| Formula | Space group | Theory | Energy separation ΔE to the next valence band [eV] |
|---|---|---|---|
| TlSmMo2O8 | Pbcn | r2SCAN meta-GGA | 0.00 |
| RbLuPo2 | R-3m | r²SCAN+rVV10 | 0.00 |
| rhombohedral TlPaBr6 | R-3 | r²SCAN+rVV10 | 0.38 |
| orthorhombic Ca2ScGaS5 | Cmc21 | r2SCAN meta-GGA | 0.00 |
| K2LiInAs2 | Cmce | r²SCAN+rVV10 | 0.03 |
| rhombohedral CO2 | R-3c | r²SCAN+rVV10 | 0.00 |
| orthorhombic NaLi2IBr2 | Cmc21 | r²SCAN+rVV10 | 0.00 |
| orthorhombic RaZnOS | Cmcm | r2SCAN meta-GGA | 0.28 |
| orthorhombic Mg(XeF2)2(AsF6)2 | Pbam | r²SCAN+rVV10 | 0.00 |
| orthorhombic Sr2MgAsP | Cmc21 | r²SCAN+rVV10 | 0.16 |
| orthorhombic MgSeO4 | Cmcm | r2SCAN meta-GGA | 0.15 |
| triclinic C7H8AgN5O3 | P-1 | r²SCAN+rVV10 | 0.11 |
| rhombohedral KNa2AsBr6 | R3 | r²SCAN+rVV10 | 0.31 |
| gamma-NaAlO2 | - | r2SCAN meta-GGA | 0.32 |
| TlAlO2 | Fd-3m | r2SCAN meta-GGA | 0.00 |
| orthorhombic Tl2PdICl3 | Amm2 | r²SCAN+rVV10 | 0.11 |
| monoclinic Ba2Ti4O9F2 | C2/m | r2SCAN meta-GGA | 0.00 |
| orthorhombic Ag2PdCl6 | Pnnm | r2SCAN meta-GGA | 0.00 |
| tetragonal PbLa2S4 | I-42d | r2SCAN meta-GGA | 0.00 |
| Sr2Ge | Fm-3m | r2SCAN meta-GGA | 0.00 |
| K3Ac2ScS6 | C2/m | r²SCAN+rVV10 | 0.00 |
| triclinic C17H13ClN4O | P-1 | r²SCAN+rVV10 | 0.15 |
| tetragonal Sr2ZrF8 | I-42m | r2SCAN meta-GGA | 0.00 |
| cubic Cs2NaNdBr6 | Fm-3m | r²SCAN+rVV10 | 0.00 |
| triclinic Na2Pd(SO4)2 | P-1 | r2SCAN meta-GGA | 0.12 |
| K3YIn2O6 | C2/m | r2SCAN meta-GGA | 0.01 |
| PbIn2SnCl6 | R3 | r²SCAN+rVV10 | 0.06 |
| triclinic C14H14N4O6 | P-1 | r²SCAN+rVV10 | 0.11 |
| monoclinic Be2Si2AsP3 | C2 | r2SCAN meta-GGA | 0.00 |
| orthorhombic C8H20BNaO4 | P21212 | r²SCAN+rVV10 | 0.00 |
| monoclinic Li2Al2Te3Se | C2 | r²SCAN+rVV10 | 0.14 |
| monoclinic C18H12N2S2 | C2 | r²SCAN+rVV10 | 0.09 |